First-principles data

formula & symmetry & case & method & remark & result \\
\hline
rutile GeO2 & P42/mnm & interstitial Si & r2SCAN with HSE06 band edges & a lower state may be missing; an unsure finite-size correction & ZPL energy for hole capture by the +2 charge state 2.33 eV; d$_{FC}$ (hole capture, initial charge state +2) 1.46 eV; average vibrational quantum for hole capture by a center of charge +2 80 meV; Huang–Rhys factor (lower bound) for hole capture in the +2 charge state 18.3; classical hole capture barrier (q = +2) 0.13 eV; emission FWHM at room temperature for hole capture in charge state +2 0.84 eV \\
B-ditantalum pentoxide & - & interstitial H ($\mathrm{H_{i}}$) & r2SCAN with HSE06 band edges + a polaron self-interaction correction & a lower state may be missing; a charge may not be stable; not checked against measurements & ZPL energy for hole capture by the 0 charge state 4.20 eV; d$_{FC}$ (hole capture, initial charge state 0) 0.66 eV; average vibrational quantum for hole capture by a center of charge 0 90 meV; Huang–Rhys factor (lower bound) for hole capture in the 0 charge state 7.4; classical hole capture barrier (q = 0) 4.70 eV; emission FWHM at room temperature for hole capture in charge state 0 0.59 eV \\
anatase (titanium(IV) oxide) & - & Ca substituting for Ti (CaTi) & DD-RSH-CAM & - & 0–0 transition energy for electron capture starting from charge state -1 2.70 eV; Franck–Condon relaxation energy on electron trapping by the -1 charge state 1.75 eV; mean phonon energy ħω for electron capture at q = -1 55 meV; lower-bound estimate of the Huang–Rhys parameter S for electron trapping in charge state -1 31.6; configuration-coordinate crossing-point barrier for electron capture by the -1 charge state 0.13 eV; luminescence band maximum for radiative capture of an electron by the defect with charge -1 0.96 eV \\
cubic BAs & F-43m & interstitial C & HSE06 hybrid DFT & a lower state may be missing; this method missed its lab check on levels & ZPL energy for hole capture by the -1 charge state 1.03 eV; d$_{FC}$ (hole capture, initial charge state -1) 0.25 eV; average vibrational quantum for hole capture by a center of charge -1 44 meV; Huang–Rhys factor (lower bound) for hole capture in the -1 charge state 5.8; classical hole capture barrier (q = -1) 0.59 eV; emission peak energy for radiative hole capture in charge state -1 0.78 eV \\